Q: What does r²SCAN+rVV10 give for TiN(100)/ZrSiO₄(110) (remark: this method failed a lab check: work of separation)?
A: The W_sep is 1.07 J/m^2.

Task: estimate the r²SCAN+rVV10 result for NbSb₂(001)/SiC(111)B (F4̄3m), coincidence cell 2.
Answer: smallest cross-interface atomic separation 2.16 Å and interface dipole -2.23 eV

Q: What does r²SCAN+rVV10 give for ZrIr₃(110)/In₆S₇(100) (remark: this method failed a lab check: work of separation)?
A: The W_sep is 2.71 J/m^2.

Q: What does DFT-r2SCAN give for the (01-12) surface of alpha-quartz-type GaAsO4 in P3121?
A: The surface energy per unit area is 0.75 J/m^2.

Q: What does r²SCAN+rVV10 give for P4/nmm ThOTe(001) on Fd-3m Si(100)?
A: The smallest cross-interface atomic separation is 2.60 Å and the interface dipole is -0.229 eV.

Q: What does HSE06 + SOC give for the ZnO/Mg₀.₂₅Cd₀.₀₆₂₅Zn₀.₆₈₇₅O heterojunction on ZnO(101̄0) (remark: this method failed a lab check: barrier for holes)?
A: The VBO (ZnO − Mg₀.₂₅Cd₀.₀₆₂₅Zn₀.₆₈₇₅O) is 0.230 eV.

Task: estimate the DFT-r2SCAN result for Mg3MoO6 in R3.
Answer: lattice mismatch strain on 4H-SiC(0001) (best symmetry-preserving match) 4.0 %, area of the smallest cell lattice-matched to 4H-SiC(0001) to within 2% 156 Å², strain ε of the best simple, symmetry-retaining epitaxial fit to 4H-SiC(0001) 4.0 % and ε_misfit on 4H-SiC(0001) (best simple lattice match) 4.0 %

Q: What does r²SCAN+rVV10 with HSE06 band edges give for Al(100) on AlO₂H(100) (remark: this method failed a lab check: a barrier's change between two metals on one substrate)?
A: The ΦBn is 3.99 eV and the ΦBp is 3.86 eV.

Q: What does r²SCAN+rVV10 give for Fm-3m Pt(110) on Immm Sr2PdO3(001)?
A: The smallest cross-interface atomic separation is 2.14 Å and the interface dipole is 3.04 eV.

Task: estimate the DFT-r2SCAN result for AgCuAl₂Te₄ in #82.
Answer: shear modulus G 22 GPa and elastic modulus (E) 57 GPa

Task: estimate the r²SCAN+rVV10 result for TiRu(110)/AlP(110) (remark: this method failed a lab check: work of separation).
Answer: W_sep 2.96 J/m^2

Task: estimate the r²SCAN+rVV10 result for SrAgP(101̄2)/tetragonal GeO₂(100).
Answer: W_sep 1.13 J/m^2, smallest cross-interface atomic separation 2.36 Å and interface dipole -2.30 eV

Q: What does DFT-HSE06 give for Cd₂ZnS₃ in #44?
A: The p-type Fermi surface complexity factor calculated with the HSE06 hybrid functional is 1.4, the minimum effective mass of holes over all directions at the HSE06 level is 0.49 m_e, the HSE06-calculated hole mass mh along the highest-mass direction is 1.60 m_e, the smallest HSE06-calculated vertical energy distance from the hole band to the next band near the VB edge is 0.02 eV, the assured HSE06 complexity factor for holes is 1.4 and the assured valence-band density of states effective mass at the HSE06 level is 1.03 m_e.

Task: estimate the r²SCAN+rVV10 with HSE06 band edges result for a film of Bi(0001) on orthorhombic perovskite-structured SrHfO₃(001).
Answer: ΦBn 2.45 eV

Task: estimate the r²SCAN+rVV10 result for MoP(101̄0)/triclinic HfZrO₄(001) [baddeleyite (001)] (remark: this method failed a lab check: work of separation).
Answer: W_sep 1.02 J/m^2

Q: What does r²SCAN+rVV10 with HSE06 band edges give for HgCdO₂(100) covered by ZnSiN₂(100)?
A: The VBO (ZnSiN₂ − HgCdO₂) is 0.257 eV and the CBO (ZnSiN₂ − HgCdO₂) is 3.29 eV.